- a bilayer of WSSe (Se-W-S from the bottom) on WSSe (S-W-Se from the bottom) sliding from AbA BcB to AbA CaC stacking, under a vertical pressure of 2 GPa, sites lettered from the bottom, anions in capitals: DFT-LDA (remark: not checked against measurements) energy per unit length of a shear soliton (FK model) 1.385 eV/nm, line energy of a tensile domain wall in the Frenkel-Kontorova model 2.173 eV/nm, domain wall width w_tensile (FK model) 4.76 nm
- fourth transition state in the aqueous cleavage of the Hf-O bond of HfF3-OSi(OH)3 (a cluster model of a silicate of Hf) by HF2⁻, 3 further explicit waters, etchant at 1 mol/L, a path on which the metal first binds the new group; at this point: Hf-O breaks: B3LYP-D4/C-PCM Hf-O bond distance (bond to the leaving group) 2.803 Å, magnitude of the imaginary vibrational frequency 92 1/cm
- rhombohedral LaAlO₃ (R3̄c, no. 167), (Hᵢ–Sr_La) defect complex, ground-state configuration in each charge state: DD-r2SCAN (remark: the pair may not be bound; not checked against measurements) trap level Et − Ev (0/−2) 5.00 eV
- aqueous cleavage of the Si-Sb bond of SiH2(OH)-SbH2 (a cluster model of antimony-doped silicon) by water (helped by NH3), 3 added explicit waters, c(etchant) = 1 mol/L, direct no-adduct path instead of the lowest path located: r2SCAN-D4/SMD//B3LYP-D4 (remark: this method missed its lab check) ΔG‡(25 °C, largest rise from reactants or any earlier minimum) 57.5 kJ mol⁻¹